DFT results

rhombohedral ScBiRu2O6 in No. 146, Sc-site Hf (Hf_Sc), 1 out of 4 by r2SCAN+SOC (remark: doubtful: it includes the strain energy of another functional's geometry) → ΔE_sub 0.11 eV
CuAlSTe in I212121, Cd substituting for Al, 1 in 8 by PBEsol → ΔE_sub 0.91 eV
triclinic LaAg9Zn3 in No. 2, Ag-site Mg (Mg_Ag) (10-fold site), 1 out of 18 by PBEsol → ΔE_sub -0.28 eV
1T-TiS2 in P-3m1, Nb substituting for Ti, 1 in 9 by SevenNet-0+D3(BJ) (machine-learned potential) → ΔE_sub 1.01 eV
hexagonal Laves phase HfFe2, Hf-site Nb (Nb_Hf), 1 out of 12 by PBEsol → ΔE_sub 0.63 eV
orthorhombic ordered Na2AgP0.5Sb0.5 in No. 38, Sb-site Ge (Ge_Sb), 1 out of 4 by PBEsol → ΔE_sub 1.46 eV
trigonal CrRhAs in No. 157, Cr-site vanadium, 1 out of 9 by PBEsol (remark: not the ground state; doubtful) → ΔE_sub -0.97 eV
ScRh6As4 in P-6m2, Sb substituting for As (9-fold site), 1 in 12 by PET-OMat-S (machine-learned potential) → ΔE_sub 0.42 eV